## ordered Na₀.₅Li₀.₅F (P4/mmm)
r2SCAN results
volume: 10.4 Å³/atom

## Cu3Sc2AlO6 (C2/m)
r2SCAN results
volume: 11.7 Å³/atom

## Ag₂Pd₂O₇ (Imma)
r2SCAN results
volume: 11.3 Å³/atom

## KSrCa₃Co₈GaGe₇ (P4/nmm)
r2SCAN+rVV10 results
volume: 18.5 Å³/atom

## GaAl4N5 (I-4)
r2SCAN results
volume: 10.6 Å³/atom

## BaWO₄-II
HSE06 results
volume: 15.2 Å³/atom

## Gd₃Ir (Pnma)
r2SCAN results
volume: 28.1 Å³/atom

## LiSn₃ (R-3m)
r2SCAN results
volume: 29.9 Å³/atom

## CuGa3P2Se2 (P-4m2)
HSE06 results
volume: 21.2 Å³/atom

## Cd₆SnSe₄S₄ (P-42m)
r2SCAN+rVV10 results
volume: 26.7 Å³/atom

## Li₃Ba₃Lu₂ScO₉ (C222₁)
r2SCAN+rVV10 results
volume: 13.6 Å³/atom

## Ni8Ir18Sn (Immm)
r2SCAN results
volume: 13.4 Å³/atom